| compound | system | method | remark | result |
|---|---|---|---|---|
| the gas-phase oxidative addition Rh(C2H4)2(acac) + NH3 → RhH(C2H4)2(acac)(NH2) | acac: acetylacetonate | ωB97X-D3(BJ) | - | Hirshfeld charge q_Rh in reactant 1 0.36 e; internuclear distance of the reacting N–H bond in the second reactant 1.01 angstrom; Mayer bond order of the reacting N-H bond in the second reactant 1.00; Hirshfeld partial charge on the N atom of the second reactant -0.33 e |
| vapor-phase oxidative addition (OA) step RhCl3 + HCl → RhHCl4 | - | ωB97X-D3(BJ) | a ground state's spin is unsure | Hirshfeld charge q_Rh in reactant 1 0.47 e |
| gas-phase oxidative addition RhCp(CO) + HI → RhHCpI(CO) | - | ωB97X-D3(BJ) | - | Hirshfeld charge q_Rh in reactant 1 0.22 e; internuclear distance of the reacting I–H bond in the second reactant 1.61 angstrom; Mayer bond order of the reacting I-H bond in the second reactant 0.99; Hirshfeld partial charge on the I atom of the second reactant -0.06 e |
| gas-phase oxidative addition Rh(EtCp) + SiH2Cl2 → Rh(SiH2Cl)(EtCp)Cl | - | ωB97X-D3(BJ) | - | Hirshfeld charge q_Rh in reactant 1 0.23 e; internuclear distance of the reacting Si–Cl bond in the second reactant 2.04 angstrom; Mayer bond order of the reacting Si-Cl bond in the second reactant 1.18; Hirshfeld partial charge on the Si atom of the second reactant 0.35 e |
| vapor-phase oxidative addition (OA) step RhCl(PF3)2 + HCl → RhHCl2(PF3)2 | - | ωB97X-D3(BJ) | - | Hirshfeld charge q_Rh in reactant 1 0.13 e; internuclear distance of the reacting Cl–H bond in the second reactant 1.28 angstrom; Mayer bond order of the reacting Cl-H bond in the second reactant 0.99; Hirshfeld partial charge on the Cl atom of the second reactant -0.13 e |
| gas-phase oxidative addition RhCp + HCl → RhHCpCl | - | ωB97X-D3(BJ) | - | Hirshfeld charge q_Rh in reactant 1 0.23 e; internuclear distance of the reacting Cl–H bond in the second reactant 1.28 angstrom; Mayer bond order of the reacting Cl-H bond in the second reactant 0.99; Hirshfeld partial charge on the Cl atom of the second reactant -0.13 e |
| gas-phase oxidative insertion of Rh(Me-amd)(CO)2 into NH3 to form RhH(Me-amd)(NH2)(CO)2 | Me-amd: N,N'-dimethylacetamidinate | ωB97X-D3(BJ) | - | Hirshfeld charge q_Rh in reactant 1 0.22 e; internuclear distance of the reacting N–H bond in the second reactant 1.01 angstrom; Mayer bond order of the reacting N-H bond in the second reactant 1.00; Hirshfeld partial charge on the N atom of the second reactant -0.33 e |
| formation of [RhH(acac)I] from [Rh(acac)] and HI by gas-phase oxidative addition | acac: acetylacetonate | ωB97X-D3(BJ) | a ground state's spin is unsure | Hirshfeld charge q_Rh in reactant 1 0.36 e |
| the gas-phase oxidative addition RhCl(CO)2 + N2H4 → Rh(NH2)2Cl(CO)2 | - | ωB97X-D3(BJ) | - | Hirshfeld charge q_Rh in reactant 1 0.27 e; second-reactant N-N bond length for the bond that reacts 1.42 angstrom; Mayer bond order of the reacting N–N bond in the second reactant 1.08; Hirshfeld charge of the reacting N atom in the second reactant -0.23 e |
| gas-phase oxidative addition RhCp + CH4 → RhH(CH3)Cp | - | ωB97X-D3(BJ) | - | Hirshfeld charge q_Rh in reactant 1 0.23 e; internuclear distance of the reacting C–H bond in the second reactant 1.10 angstrom; Mayer bond order of the reacting C-H bond in the second reactant 1.00; Hirshfeld partial charge on the C atom of the second reactant -0.17 e |
| gas-phase oxidative addition RhCp(CO) + CH3OH → RhH(CH3O)Cp(CO) | - | ωB97X-D3(BJ) | - | Hirshfeld charge q_Rh in reactant 1 0.22 e; internuclear distance of the reacting O–H bond in the second reactant 0.96 angstrom; Mayer bond order of the reacting O-H bond in the second reactant 0.98; Hirshfeld partial charge on the O atom of the second reactant -0.26 e |
| gas-phase oxidative addition Rh(EtCp)(CO) + HCl → RhH(EtCp)Cl(CO) | - | ωB97X-D3(BJ) | - | Hirshfeld charge q_Rh in reactant 1 0.21 e; internuclear distance of the reacting Cl–H bond in the second reactant 1.28 angstrom; Mayer bond order of the reacting Cl-H bond in the second reactant 0.99; Hirshfeld partial charge on the Cl atom of the second reactant -0.13 e |
| vapor-phase oxidative addition (OA) step Rh(CH2CHCH2)(CO)2 + HCl → RhH(CH2CHCH2)Cl(CO)2 | - | ωB97X-D3(BJ) | - | Hirshfeld charge q_Rh in reactant 1 0.16 e; internuclear distance of the reacting Cl–H bond in the second reactant 1.28 angstrom; Mayer bond order of the reacting Cl-H bond in the second reactant 0.99; Hirshfeld partial charge on the Cl atom of the second reactant -0.13 e |
| vapor-phase oxidative addition (OA) step RhCl(CO) + CH4 → RhH(CH3)Cl(CO) | - | ωB97X-D3(BJ) | - | Hirshfeld charge q_Rh in reactant 1 0.40 e; internuclear distance of the reacting C–H bond in the second reactant 1.10 angstrom; Mayer bond order of the reacting C-H bond in the second reactant 1.00; Hirshfeld partial charge on the C atom of the second reactant -0.17 e |
| the gas-phase oxidative addition RhCl(CO) + SiH4 → RhH(SiH3)Cl(CO) | - | ωB97X-D3(BJ) | - | Hirshfeld charge q_Rh in reactant 1 0.40 e; internuclear distance of the reacting Si–H bond in the second reactant 1.48 angstrom; Mayer bond order of the reacting Si-H bond in the second reactant 0.96; Hirshfeld partial charge on the Si atom of the second reactant 0.29 e |
| oxidative addition Rh(acac)(CO) (g) + SiH2Cl2 (g) → RhH(SiHCl2)(acac)(CO) (g) | acac: acetylacetonate | ωB97X-D3(BJ) | - | Hirshfeld charge q_Rh in reactant 1 0.26 e; internuclear distance of the reacting Si–H bond in the second reactant 1.47 angstrom; Mayer bond order of the reacting Si-H bond in the second reactant 0.94; Hirshfeld partial charge on the Si atom of the second reactant 0.35 e |
| gas-phase oxidative addition Rh(C2H4)(acac) + CH3CH2I → Rh(C2H4)(C2H5)(acac)I | acac: acetylacetonate | ωB97X-D3(BJ) | - | Hirshfeld charge q_Rh in reactant 1 0.33 e; internuclear distance of the reacting C–I bond in the second reactant 2.13 angstrom; Mayer bond order of the reacting C-I bond in the second reactant 1.03; Hirshfeld charge of the reacting C atom in the second reactant -0.08 e |
| the gas-phase oxidative addition RhCp + SiH2Cl2 → RhH(SiHCl2)Cp | - | ωB97X-D3(BJ) | - | Hirshfeld charge q_Rh in reactant 1 0.23 e; internuclear distance of the reacting Si–H bond in the second reactant 1.47 angstrom; Mayer bond order of the reacting Si-H bond in the second reactant 0.94; Hirshfeld partial charge on the Si atom of the second reactant 0.35 e |